DFT results

r²SCAN+rVV10 predicts that the (103) surface of La2Te [Pnma] has a surface energy per unit area of 0.72 J/m².
r2SCAN meta-GGA predicts that the (010) surface of CoGa [P21] has a surface energy per unit area of 1.53 J/m².
r²SCAN+rVV10 predicts that the (110) surface of RuAuBe2 [Fm-3m] has a surface energy per unit area of 2.54 J/m².
DFT (PBEsol) gives a (321) slab of InTe [I4/mcm] a surface energy per unit area of 0.27 J/m².
r2SCAN meta-GGA gives a (120) slab of CdGa4MgS8 [P-4] a surface energy per unit area of 0.62 J/m².
r2SCAN meta-GGA predicts that a (211) slab of cubic Laves phase CaPd2 has a surface energy per unit area of 1.27 J/m².
r2SCAN meta-GGA gives the (10-14) surface of V3MoO6 [R3] a surface energy per unit area of 1.74 J/m².
r²SCAN+rVV10 gives a (010) slab of BaS5Th2 [P21/c] a surface energy per unit area of 0.69 J/m².
r²SCAN+rVV10 predicts that the (001) surface of Zn2GeSe4 [I-4] has a surface energy per unit area of 0.64 J/m².
r2SCAN meta-GGA predicts that the (11-21) surface of MgTa2N3 [P63/mcm] has a surface energy per unit area of 2.64 J/m².
r2SCAN meta-GGA predicts that a (111) slab of C2V5 [C2/m] has a surface energy per unit area of 3.03 J/m².
r²SCAN+rVV10 gives the (1-11) surface of TlTeSe2 [P-1] a surface energy per unit area of 0.26 J/m².
r2SCAN meta-GGA gives the (100) surface of Zn(IO3)2·H2O [P21/c] (remark: perhaps lowered by a distortion) a surface energy per unit area of 0.31 J/m².
r2SCAN meta-GGA predicts that a (4-3-11) slab of Al2CdO4 [R-3] (remark: perhaps lowered by a distortion) has a surface energy per unit area of 1.44 J/m².
r2SCAN meta-GGA gives a (331) slab of BeO [Fm-3m] (remark: may be polar) a surface energy per unit area of 1.93 J/m².
r2SCAN meta-GGA predicts that a (061) slab of CuSi4Zr2 [Cmcm] has a surface energy per unit area of 1.65 J/m².
r2SCAN meta-GGA predicts that the (100) surface of Ta3Si [P42/n] has a surface energy per unit area of 2.94 J/m².
r2SCAN meta-GGA gives a (111) slab of Hf3Ru4Ta [P4/mmm] a surface energy per unit area of 2.48 J/m².
r2SCAN meta-GGA gives a (110) slab of O6Rh2U [P42/mnm] a surface energy per unit area of 1.34 J/m².
r²SCAN+rVV10 predicts that a (100) slab of Mg4STe3 [Pmm2] has a surface energy per unit area of 0.49 J/m².
r2SCAN meta-GGA predicts that the (001) surface of KSrNb2O6 [P4/mmm] has a surface energy per unit area of 1.16 J/m².
r2SCAN meta-GGA predicts that a (10-11) slab of rhombohedral Ni3Se2 [R32] (no spin) has a surface energy per unit area of 0.71 J/m².
r2SCAN meta-GGA gives a (10-14) slab of La4O2Si [R-3m] a surface energy per unit area of 0.54 J/m².
r2SCAN meta-GGA predicts that a (31-2) slab of AsCdPSn [Cc] has a surface energy per unit area of 0.65 J/m².